Formula, Symmetry, Method, Result
C14H18N2O5, P-1, r2SCAN + SOC, valence-band spin splitting 0.00 meV; linear-in-k valence-band spin-splitting parameter 0.00 eV Å; conduction-band spin splitting 0.00 meV; CB spin-splitting coefficient α 0.00 eV Å
TlAgTeO₃, Iba2, r2SCAN + SOC, valence-band spin splitting 0.00 meV; conduction-band spin splitting 38 meV
Rb₂CdTiS₄, Pmmn, r2SCAN + SOC, valence-band spin splitting 0.00 meV; linear-in-k valence-band spin-splitting parameter 0.00 eV Å; conduction-band spin splitting 0.00 meV; CB spin-splitting coefficient α 0.00 eV Å
Rb₃TaPo₂S₂, Fmm2, r2SCAN + SOC, valence-band spin splitting 27 meV; linear-in-k valence-band spin-splitting parameter 0.12 eV Å; conduction-band spin splitting 21 meV; CB spin-splitting coefficient α 0.40 eV Å
LiRa₂ReO₆, Fm3̄m, r2SCAN + SOC, valence-band spin splitting 0.00 meV; linear-in-k valence-band spin-splitting parameter 0.00 eV Å; conduction-band spin splitting 0.00 meV; CB spin-splitting coefficient α 0.00 eV Å
C₁₁H₁₆ClNO₃, P1̄, r2SCAN + SOC, valence-band spin splitting 0.00 meV; linear-in-k valence-band spin-splitting parameter 0.00 eV Å; conduction-band spin splitting 0.00 meV; CB spin-splitting coefficient α 0.00 eV Å
Ba2PbAs2O6, R-3m, r2SCAN + SOC, valence-band spin splitting 0.00 meV; linear-in-k valence-band spin-splitting parameter 0.00 eV Å; conduction-band spin splitting 0.00 meV; CB spin-splitting coefficient α 0.00 eV Å
MgBe₂N₂, P3̄m1, r2SCAN + SOC, valence-band spin splitting 0.00 meV; linear-in-k valence-band spin-splitting parameter 0.00 eV Å; conduction-band spin splitting 0.00 meV; CB spin-splitting coefficient α 0.00 eV Å
Cd₄Al₆MoO₁₆, I4̄3m, r2SCAN + SOC, valence-band spin splitting 0.00 meV; conduction-band spin splitting 0.00 meV
Rb3Pb2SnCl9, P-3m1, r2SCAN + SOC, valence-band spin splitting 0.00 meV; linear-in-k valence-band spin-splitting parameter 0.00 eV Å; conduction-band spin-orbit splitting ΔSO 1.36 eV; conduction-band spin splitting 0.00 meV; CB spin-splitting coefficient α 0.00 eV Å
Na₂(H₂SeO₃)(SeO₄)·H₂O, Cmc2₁, r2SCAN + SOC, valence-band spin splitting 3 meV; conduction-band spin splitting 7 meV
CuPdRhS₄, Imma, r2SCAN + SOC, valence-band spin splitting 0.00 meV; linear-in-k valence-band spin-splitting parameter 0.00 eV Å; conduction-band spin splitting 0.00 meV; CB spin-splitting coefficient α 0.00 eV Å